DFT results

[LAK + Boltzmann transport with a constant mean free path] NiBi2 [C2/m], r2SCAN structure, axes b < c < a (remark: not checked against measurements): transverse orbital magnetoresistance ratio averaged over three axes for field times mean free path of 100 T nm = 2.0 %, transverse orbital magnetoresistance ratio averaged over three axes for field times mean free path of 1000 T nm = 58 %, orbital Δρ_∥/ρ_0 averaged over three axes at Bℓ = 100 T·nm = 1.1 %, orbital Δρ_∥/ρ_0 averaged over three axes at Bℓ = 1000 T·nm = 26 %
[r2SCAN+rVV10] HNMe2 adsorbed on a free monolayer of MoS2, with one top S in 16 missing, undissociated, 0.72 molecules/nm² (remark: not checked against measurements): E_ads (negative for stable adsorption) = -0.39 eV
[r2SCAN-D4//ωB97X-D3(BJ)] gaseous BCl2(NHMe), name: dichloro(methylamino)borane (remark: not checked against measurements; the ion is at best metastable; a dipole-bound anion wouldn't show in this basis): EA_adiab = -0.48 eV
[r2SCAN+rVV10] h-BN [P63/mmc], interstitial Pt: r_min(Pt–N), charge state q = +1 = 2.13 Å, r_min(Pt–N), charge state q = 0 = 2.11 Å, r_min(Pt–B), charge state q = -2 = 2.14 Å
[HSE06 on r2SCAN geometries] amorphous 2:1:1 indium-gallium-zinc oxide, O atom (bonded to 3 In and 1 Ga; 2.83 Å from the defect) at an O vacancy holding one H (charge -1; as H on metal; the missing O was bonded to 4 In; nearest metals In at 1.9 Å, In at 2.4 Å, In at 2.7 Å, In at 2.9 Å and In at 3.5 Å) (remark: such values missed their lab check; a learned potential made the glass; it may ionize in a larger cell; metals trap two of the electrons, and in HSE06 such forms are almost never as stable as charge +1): ¹⁷O quadrupole coupling C_Q (eQV_zz/h) = 2.58 MHz
[r2SCAN meta-GGA] amorphous 1:3:6 indium-gallium-zinc oxide, O atom (bonded to 2 Ga and 1 Zn; 2.25 Å from the defect) at interstitial H (charge -1; as a hydroxyl; nearest metals Zn at 2.5 Å, Zn at 2.6 Å, In at 2.7 Å, Ga at 3.0 Å and Zn at 3.0 Å) (remark: such values missed their lab check; a learned potential made the glass; it may ionize in a larger cell; metals trap two of the electrons, and in HSE06 such forms are almost never as stable as charge +1; includes a lasting rearrangement of the glass; the sign means little, as η is near 1): ¹⁷O quadrupole coupling C_Q (eQV_zz/h) = -4.78 MHz, EFG asymmetry parameter η = 0.92
[PW6B95-D3(BJ)//ωB97X-D3(BJ)] the gas-phase oxidative addition IrCl(CO)2 + NH3 → IrH(NH2)Cl(CO)2 (remark: the same calculation in ωB97M-V missed its lab check on activation energies): ΔH‡(298 K) relative to separated reactants on the singlet surface = 17.8 kJ/mol
[HSE06 (relaxed in HSE06)] F on O's site in amorphous In-Ga-Zn oxide (In:Ga:Zn = 5:1:6), at an O site originally bonded to In at 2.03 Å, Zn at 2.05 Å, In at 2.09 Å, Zn at 2.44 Å, Fermi level at the conduction band minimum, against ½F2 and ½O2 (remark: a learned potential made the glass; not checked against measurements; one site in one model; in a larger cell the conduction band may take its electrons): ΔE_f (charge -1) = 0.36 eV
[r2SCAN meta-GGA] 4H-carborundum [P63mc, No. 186], Y at the Si position, Wyckoff 2a site, 4-fold coordinated by C, mean neighbour distance 1.88 Å (remark: the spin is unsure): number of unpaired electrons in the +1 charge state = 2, number of unpaired electrons in the 0 charge state = 1, number of unpaired electrons in the -1 charge state = 0.0, local magnetic moment on the Y atom in charge state +1, within its PAW sphere = 0.36 μ_B, local magnetic moment on the Y atom in charge state 0, within its PAW sphere = 0.18 μ_B
[rev-vdW-DF2] *Mo(NH)F6 + *H → *Mo(NH)F5 + *HF over Mo/N-terminated β-phase Mo2N(001) (remark: this method missed its lab check; only an estimate, as no saddle converged): reaction barrier referenced to the separately adsorbed reactants = 1.22 eV
[rev-vdW-DF2] reaction between adsorbed IrF2 and one hydrogen adatom yielding surface-bound IrF and HF on the Si-terminated (011) face of IrSi (axes chosen so that b < a < c) (remark: this method puts whole depositions too far uphill): reaction energy at infinite separation of the adsorbed species = -0.39 eV
[r2SCAN+rVV10] hydroxylated α-cristobalite SiO2(101) with 4.9 single silanols per nm², reaction O-SiH2(NEt2)* + NH3 → O-SiH2(NH2)* + HNEt2 (co-reactant's ligand exchange; following O-H* + SiH2(NEt2)2 → O-SiH2(NEt2)* + HNEt2; the grafted Si is bonded to one O of the surface), surface supercell of 1.63 nm²: r(Si-N), bond formed, in the product geometry = 1.72 Å, r(H-O), bond formed, in the product geometry = 0.99 Å